We ran r2SCAN meta-GGA on LiCu2PSe4 [I-4] and found that its density is 4.76 g/cm³ and its cohesive energy is 3.28 eV/atom.
When Ta4ReSi3 [I4/mcm] is calculated with GGA-PBEsol, the density is 13.64 g/cm³, the energy above competing phases is 22 meV/atom and the states at Fermi level is 0.55 per eV per atom.
When P2S3 [P21] is calculated with r²SCAN+rVV10, the density is 2.22 g/cm³, the energy above competing phases is 37 meV/atom and the cohesive energy is 3.44 eV/atom.
When Li4CrV3O8 [R-3m] is calculated with r²SCAN+U, the density is 4.21 g/cm³ and the energy above competing phases is 5 meV/atom.
When Pd7Se2 [P21/c] is calculated with r2SCAN meta-GGA, the density is 10.54 g/cm³, the energy above competing phases is 17 meV/atom, the cohesive energy is 3.92 eV/atom and the states at Fermi level is 0.47 per eV per atom.
We ran r2SCAN meta-GGA on CrVO4-type VPO4 [Cmcm] and found that its density is 3.77 g/cm³, its energy above competing phases is -38 meV/atom and its cohesive energy is 5.79 eV/atom.
When RbCrTiV2O8 [P-1] is calculated with r²SCAN+U, the density is 4.62 g/cm³ and the energy above competing phases is 8 meV/atom.
When BiScAlTe3 [R-3m] is calculated with r²SCAN+D4, the density is 5.54 g/cm³ and the energy above competing phases is 44 meV/atom.
When ZrSn2O6 [Pnnm] is calculated with r2SCAN meta-GGA, the density is 6.33 g/cm³, the energy above competing phases is 27 meV/atom and the cohesive energy is 5.72 eV/atom.
We ran r2SCAN meta-GGA on CaHf2N3 [P-3m1] and found that its density is 9.78 g/cm³, its energy above competing phases is -9 meV/atom, its cohesive energy is 6.76 eV/atom and its states at Fermi level is 0.17 per eV per atom.
When Li4Ca3O5 [R-3m] is calculated with r2SCAN meta-GGA, the density is 2.88 g/cm³, the energy above competing phases is 15 meV/atom and the cohesive energy is 4.82 eV/atom.
When In5ON4 [P-3m1] is calculated with r2SCAN meta-GGA, the density is 6.78 g/cm³, the energy above competing phases is 66 meV/atom, the cohesive energy is 3.72 eV/atom and the states at Fermi level is 0.28 per eV per atom.
Measurements on ScC (hexagonal) find a density of 3.577 g/cm³ (X-ray). We ran GGA-PBEsol on ScC [Immm] and found that its density is 3.79 g/cm³ and its states at Fermi level is 0.50 per eV per atom.
When Na3CaSi8 [P-3m1] is calculated with r2SCAN meta-GGA, the density is 2.12 g/cm³, the energy above competing phases is 78 meV/atom, the cohesive energy is 3.62 eV/atom and the states at Fermi level is 0.44 per eV per atom.
We ran r²SCAN+rVV10 on ordered Cd0.25Zn0.75In [I4/mmm] and found that its density is 7.68 g/cm³, its cohesive energy is 1.98 eV/atom and its states at Fermi level is 0.407 per eV per atom.
We ran r2SCAN meta-GGA on KAg3Au2 [P6/mmm] and found that its density is 9.65 g/cm³, its energy above competing phases is 27 meV/atom, its cohesive energy is 2.85 eV/atom and its states at Fermi level is 0.22 per eV per atom.